(100) Fe₄Ge₂Lu surface (P4₂/mnm), film 10.5 angstroms in thickness
functional: WC
total magnetic moment per atom: 0.70 Bohr magnetons per atom

Al₂Co₄NbTa (P4/mmm)
functional: optPBE-vdW
total magnetic moment per atom: 0.50 Bohr magnetons per atom

Ti4Fe2As3 (Amm2), (010) surface, 22.1 Å film
functional: r2SCAN+rVV10
remark: doubtful
total magnetic moment per atom: 0.44 Bohr magnetons per atom

(11-20) CoNi₃Pt surface (R3m), film 7.7 angstroms in thickness
functional: HSE06
total magnetic moment per atom: 1.00 Bohr magnetons per atom

(100) Co₆Pd surface (I4/mmm), film 5.1 angstroms in thickness
functional: vdW-DF
total magnetic moment per atom: 1.57 Bohr magnetons per atom

Al₃Mn₂Ni (P4/mmm)
functional: r2SCAN
total magnetic moment per atom: 0.90 Bohr magnetons per atom

(100) BaMnP surface (P4/nmm), film 5.7 angstroms in thickness
functional: HSE03
total magnetic moment per atom: 1.09 Bohr magnetons per atom

RhNi3, (100) film, about 8 Å thick ({0001} on the underlying hexagonal axes), with Pd for the outermost Ni
functional: r2SCAN
total magnetic moment per atom: 0.66 Bohr magnetons per atom